## intermetallic AuCuPd (space group P2/m, No. 10), (1+1) SL
PBE results
electronic density of states near the Fermi level (within about 0.4 eV): 0.400 states/eV per atom

## intermetallic BaAl₄ (space group I4/mmm, No. 139)
r2SCAN+rVV10 results
electronic density of states near the Fermi level (within about 0.4 eV): 0.251 states/eV per atom

## SnPbZrRuO₆ (space group R3m, No. 160), (2+2) SL
PBE results
electronic density of states near the Fermi level (within about 0.4 eV): 0.323 states/eV per atom
highest spin magnetic moment among all atomic sites: 1.413 μB

## ordered Hf₀.₂₅Zr₀.₇₅C (space group Cmmm, No. 65)
r2SCAN results
electronic density of states near the Fermi level (within about 0.4 eV): 0.139 states/eV per atom

## ordered WHf₀.₅Ti₀.₅O₄ (space group Pmmm, No. 47), (1+1) SL
PBEsol results
electronic density of states near the Fermi level (within about 0.4 eV): 0.611 states/eV per atom

## In₂Al₂PNSb₂ (space group P3m1, No. 156), (2+2) SL
r2SCAN results
electronic density of states near the Fermi level (within about 0.4 eV): 0.113 states/eV per atom

## Hf₄CN₃ (space group C2/m, No. 12)
PBE results
electronic density of states near the Fermi level (within about 0.4 eV): 0.264 states/eV per atom

## TiGeSi (space group F222)
r2SCAN results
electronic density of states near the Fermi level (within about 0.4 eV): 0.333 states/eV per atom